First-principles data

1. BeCdGeO4 (I-4), B substituting for Be, 1 in 5: r2SCAN lattice parameter a 4.852 angstrom, lattice constant c 7.224 angstrom, average distance from the dopant site to its 4 nearest neighbors 1.483 angstrom, change in cell volume per atom 0.529 %
2. SrAg₂Si₂ (I4/mmm, no. 139): r2SCAN lattice parameter a 4.390 angstrom, lattice constant c 10.48 angstrom [expt.: a = 4.38, c = 10.48 Å (ThCr2Si2 type, X-ray diffraction)]
3. manganese metagermanate (C2/c, no. 15), substitutional bismuth impurity at the germanium site, 1 in 8: r2SCAN (remark: not the ground state) lattice parameter a 10.14 angstrom, b-axis lattice constant 9.228 angstrom, lattice constant c 5.336 angstrom, average distance from the dopant site to its 4 nearest neighbors 2.200 angstrom, change in cell volume per atom 2.503 %
4. HfZr4Zn3 (P4/mmm), Ti substituting for Zr (next to 4 Hf, 4 Zn and 4 Zr), 1 in 16: r2SCAN lattice parameter a 3.266 angstrom, lattice constant c 14.52 angstrom, average distance from the dopant site to its 12 nearest neighbors 3.023 angstrom, change in cell volume per atom -1.078 %
5. MoSn5 (I4/mcm): r2SCAN lattice parameter a 7.181 angstrom, lattice constant c 11.05 angstrom, D_calc 8.036 g cm⁻³, avg. NN distance r_NN 2.907 angstrom, minimum nearest-neighbour distance 2.763 angstrom
6. Hf₃Ti₅Si₈ (Pm, no. 6): r2SCAN lattice parameter a 6.662 angstrom, b-axis lattice constant 3.686 angstrom, lattice constant c 10.16 angstrom, conventional-cell β 90.17 degrees
7. Ti₄Ir₇Si₆ (Im3̄m, no. 229), substitutional scandium impurity at the titanium site, 1 in 8: r2SCAN lattice parameter a 7.898 angstrom, average distance from the dopant site to its 12 nearest neighbors 2.842 angstrom, change in cell volume per atom 0.609 %
8. 2H-cuprous aluminate, substitutional iron impurity at the aluminum site, 1 in 8: r2SCAN lattice parameter a 2.870 angstrom, lattice constant c 11.30 angstrom, average distance from the dopant site to its 6 nearest neighbors 1.996 angstrom, change in cell volume per atom 1.853 %
9. Zn₂SeTe (P3m1, no. 156), substitutional indium impurity at the zinc site (next to 1 Se and 3 Te), 1 in 18: r2SCAN lattice parameter a 4.198 angstrom, lattice constant c 6.875 angstrom, average distance from the dopant site to its 4 nearest neighbors 2.773 angstrom, change in cell volume per atom 2.252 %
10. SrAlNbO₅ (C2/c, no. 15): r2SCAN lattice parameter a 6.870 angstrom, b-axis lattice constant 9.136 angstrom, lattice constant c 7.434 angstrom
11. Sn₄SeTe₃ (P2/c, no. 13), substitutional antimony impurity at the selenium site, 1 in 4: r2SCAN (remark: doubtful: the cells may differ in a second way, such as a distortion that only some of them made, so their differences needn't come from the stated change) lattice parameter a 7.695 angstrom, b-axis lattice constant 9.061 angstrom, lattice constant c 7.692 angstrom, average distance from the dopant site to its 6 nearest neighbors 3.079 angstrom, change in cell volume per atom 1.737 %
12. orthorhombic BeSiN2 (Pna21), Rh substituting for Si, 1 in 8: HSE06 lattice parameter a 5.049 angstrom, b-axis lattice constant 5.762 angstrom, lattice constant c 4.657 angstrom, average distance from the dopant site to its 4 nearest neighbors 1.945 angstrom, change in cell volume per atom 2.256 %
13. Ca₆Si₂O (P2₁/c, no. 14): HSE06 lattice parameter a 6.781 angstrom, b-axis lattice constant 6.912 angstrom, lattice constant c 11.77 angstrom
14. Ta5Nb3C2N2 (P3m1): r2SCAN lattice parameter a 3.113 angstrom, lattice constant c 19.57 angstrom
15. VPdAg (C2/c, no. 15): PBEsol lattice parameter a 4.759 angstrom, b-axis lattice constant 8.209 angstrom, lattice constant c 4.744 angstrom, D_calc 10.12 g cm⁻³, avg. NN distance r_NN 2.683 angstrom, avg. distance from Ag to its 12 NNs 2.743 angstrom
16. rock-salt indium arsenide (Fm3̄m, no. 225), substitutional titanium impurity at the indium site, 1 in 16: PBEsol lattice parameter a 5.631 angstrom, change in cell volume per atom -0.900 %
17. Ba₂AuP, (110)-oriented film, about 8 Å thick (on the ordered crystal's own axes): PBEsol lattice parameter a 5.470 angstrom, b-axis lattice constant 7.736 angstrom, avg. NN distance r_NN 3.277 angstrom
18. In2S3 (R-3c), Sb substituting for S, 1 in 24: HSE06 lattice parameter a 6.649 angstrom, lattice constant c 17.70 angstrom, average distance from the dopant site to its 4 nearest neighbors 2.841 angstrom, change in cell volume per atom 2.044 %
19. Bi₄Ta₂O₁₁ (P1̄, no. 2), substitutional hafnium impurity at the tantalum site (site 1 of 2), 1 in 4: HSE06 lattice parameter a 6.631 angstrom, b-axis lattice constant 7.666 angstrom, lattice constant c 9.945 angstrom, average distance from the dopant site to its 6 nearest neighbors 2.083 angstrom, change in cell volume per atom -0.486 %
20. UCo4B (P6/mmm): PBEsol (remark: doubtful) lattice parameter a 4.799 angstrom, lattice constant c 6.851 angstrom
21. TiPt₇ (I4/mmm, no. 139): r2SCAN lattice parameter a 3.928 angstrom, lattice constant c 15.74 angstrom, D_calc 19.33 g cm⁻³, avg. NN distance r_NN 2.740 angstrom, minimum nearest-neighbour distance 2.727 angstrom
22. tricobalt tetraselenide (I4₁/amd, no. 141), substitutional phosphorus impurity at the selenium site, 1 in 16: r2SCAN lattice parameter a 6.894 angstrom, lattice constant c 9.764 angstrom, average distance from the dopant site to its 4 nearest neighbors 2.226 angstrom, change in cell volume per atom -1.088 %
23. Ru₂RhCo₅ (P3m1, no. 156), substitutional nickel impurity at the cobalt site (next to 12 Co), 5% Ni: PBEsol (remark: doubtful) lattice parameter a 2.589 angstrom, lattice constant c 16.12 angstrom, average distance from the dopant site to its 12 nearest neighbors 2.513 angstrom, change in cell volume per atom 0.073 %
24. L12 Pd₃Cu: r2SCAN lattice parameter a 3.837 angstrom
25. Au₈Al (I4/mmm, no. 139): PBEsol lattice parameter a 8.673 angstrom, lattice constant c 4.011 angstrom, D_calc 17.64 g cm⁻³, avg. NN distance r_NN 2.827 angstrom, minimum nearest-neighbour distance 2.808 angstrom
26. Ga₂Al₄As₅Sb (R3, no. 146), substitutional cadmium impurity at the aluminum site (next to 4 As), 1 in 16: r2SCAN lattice parameter a 7.048 angstrom, lattice constant c 20.11 angstrom, average distance from the dopant site to its 4 nearest neighbors 2.631 angstrom, change in cell volume per atom 0.804 %
27. Co₂Pt₅Ni₅ (C2/m, no. 12): r2SCAN lattice parameter a 11.30 angstrom, b-axis lattice constant 3.650 angstrom, lattice constant c 8.356 angstrom
28. Ca₄NAsTe (Cmcm, no. 63), substitutional sulfur impurity at the arsenic site, 1 in 4: r2SCAN lattice parameter a 6.676 angstrom, b-axis lattice constant 15.37 angstrom, lattice constant c 6.679 angstrom, average distance from the dopant site to its 9 nearest neighbors 3.302 angstrom, change in cell volume per atom -0.640 %
29. TiS3 (P21/m), Al substituting for S (site 2 of 3), 1 in 24: r2SCAN+D3(BJ) lattice parameter a 4.964 angstrom, b-axis lattice constant 3.399 angstrom, lattice constant c 8.707 angstrom, avg. dopant–NN distance 2.186 angstrom, change in cell volume per atom -0.346 %
30. Cu₂CdSnSe₂Te₂ (Fmm2, no. 42), substitutional chlorine impurity at the tellurium site, 1 in 8: r2SCAN lattice parameter a 8.396 angstrom, b-axis lattice constant 8.496 angstrom, lattice constant c 12.13 angstrom, average distance from the dopant site to its 4 nearest neighbors 2.681 angstrom, change in cell volume per atom -1.131 %
31. MgCdHg₆Se₈ (Amm2, no. 38): r2SCAN lattice parameter a 8.716 angstrom, b-axis lattice constant 8.703 angstrom, lattice constant c 12.29 angstrom
32. SrCaO2 (P4/mmm), P substituting for O (next to 2 Ca and 4 Sr), 1 in 16: r2SCAN lattice parameter a 3.598 angstrom, lattice constant c 5.051 angstrom, average distance from the dopant site to its 6 nearest neighbors 2.721 angstrom, change in cell volume per atom 4.889 %